First-principles data

compound  system  functional  remark  log10 of the Eyring rate per bond in s⁻¹ (80 °C, 1 mol/L of etchant)
aqueous-phase peroxyacetic acid oxidation of the Si-H bond in a Si(GeH3)2(SiH3)-H cluster representing SiGe  etchant conc. 1 M, single-step oxidation, 3 added explicit H₂O  ωB97M-V/C-PCM//B3LYP-D4  this method missed its lab check; the change with temperature is unreliable; B3LYP-D4 and ωB97M-V disagree, so the saddle may be misplaced; probably too high, as this functional overestimates saddles with a long O-O bond  -11.8
Si(CH3)3–OH + HF (aqueous Si–O cleavage, low-k organosilicate cluster model)  3 additional explicit water molecules, 1 M etchant, direct pathway without adduct formation  ωB97M-V/C-PCM//B3LYP-D4  this method missed its lab check; the change with temperature is unreliable  -6.0
aqueous cleavage of the Hf-O bond of Hf(OH)3-OAl(OH)2(H2O) (a cluster model of doped or mixed HfO2) by F⁻  plus 3 explicit H2O, etchant conc. 1 M, route beginning with attachment of the incoming group to the metal  PBE0-D3(BJ)/SMD//B3LYP-D4  this method missed its lab check; the change with temperature is unreliable; the metal has fewer neighbors than in many solids, so may react far more easily than its film; the metal may hold too few waters; ωB97M-V's barriers on metals are below measured ones; forms with a further bridge, which can be much lower, were left out  5.5
HF2⁻-induced Si–Si cleavage of SiH(OH)2-SiH3 in water (cluster model for Si)  explicit solvation by 3 further H2O, 1 mol dm⁻³ etchant, by an associative mechanism  r2SCAN-D4/SMD//B3LYP-D4  this method missed its lab check; the change with temperature is unreliable  4.2